{"formula": "sphalerite-type CdTe(110) surface", "case": "thickness t = 18.4 Å", "xc": "HSE06@PBE", "calculated direct band gap [eV]": 1.839, "observed": "bulk CdTe (F-43m): band gap = 1.45 eV (298 K)"}
{"formula": "B3N2P", "sg": "Imm2", "xc": "DFT (PBE)", "calculated direct band gap [eV]": 0.572}
{"formula": "In4GaP4As", "sg": "Cm", "case": "(010) surface, 4.1 Å film", "xc": "HSE06@PBE", "calculated direct band gap [eV]": 2.308}
{"formula": "CdO", "sg": "F-43m", "xc": "r2SCAN+D3(BJ)", "remark": "doubtful: the gap is so narrow that the bands may be crossed or inverted", "calculated direct band gap [eV]": 0.040, "observed": "CdO (Fm-3m): smallest direct gap = 2.3 eV (approximate)"}